According to harmonic transition-state theory on optB88-vdW//rev-vdW-DF2, the elementary step cyclo[C(CH2CH3)CHCH(O)CHCH]* + O* -> cyclo[C(CHCH3)CHCH(O)CHCH]* + OH* on the Ru(10-11) surface (remark: the same calculation in rev-vdW-DF2 missed its lab check on barriers) has a base-10 logarithm of the per-site forward rate constant in s⁻¹ at 200 °C and unit coverages of -0.1, a base-10 logarithm of the per-site forward rate constant in s⁻¹ at 300 °C and unit coverages of 2.2, a base-10 logarithm of the per-site forward rate constant in s⁻¹ at 400 °C and unit coverages of 3.8 and a log10 of the reverse rate constant in s⁻¹ at 300 °C, per site at unit coverages of 2.7.
According to harmonic transition-state theory on r2SCAN+rVV10//rev-vdW-DF2, the reaction Al(CH3)3F* + MoF5* → Al(CH3)2F* + Mo(CH3)F5* on Mo(321) (remark: the same calculation in rev-vdW-DF2 missed its lab check on barriers; a bond is so stretched that an adsorbate may be little more than its pieces; the barrier may be far too high, as the path may not begin at the reactant's lowest pose; only an estimate, as no saddle converged) has a base-10 logarithm of the per-site forward rate constant in s⁻¹ at 200 °C and unit coverages of 1.3, a base-10 logarithm of the per-site forward rate constant in s⁻¹ at 300 °C and unit coverages of 3.3 and a base-10 logarithm of the per-site forward rate constant in s⁻¹ at 400 °C and unit coverages of 4.7.
According to harmonic transition-state theory on optB88-vdW//rev-vdW-DF2, the reaction Me-amd* + O* → CH3NC(CH3)NCH2* + OH* on Ir(111) (Me-amd: N,N'-dimethylacetamidinate) (remark: the same calculation in rev-vdW-DF2 missed its lab check on barriers) has a base-10 logarithm of the per-site forward rate constant in s⁻¹ at 200 °C and unit coverages of -0.3, a base-10 logarithm of the per-site forward rate constant in s⁻¹ at 300 °C and unit coverages of 2.0, a base-10 logarithm of the per-site forward rate constant in s⁻¹ at 400 °C and unit coverages of 3.5 and a log10 of the reverse rate constant in s⁻¹ at 300 °C, per site at unit coverages of 1.8.
At the harmonic transition-state theory on RPBE//rev-vdW-DF2 level, the elementary step cyclo[CCH(O)CH2CH2CCHCH2CH]* + O* -> cyclo[CCH(O)CH2CH2CCHCHCH]* + OH* on the Rh(111) surface shows a base-10 logarithm of the per-site forward rate constant in s⁻¹ at 200 °C and unit coverages of -0.9, a base-10 logarithm of the per-site forward rate constant in s⁻¹ at 300 °C and unit coverages of 1.6, a base-10 logarithm of the per-site forward rate constant in s⁻¹ at 400 °C and unit coverages of 3.4 and a log10 of the reverse rate constant in s⁻¹ at 300 °C, per site at unit coverages of -1.4.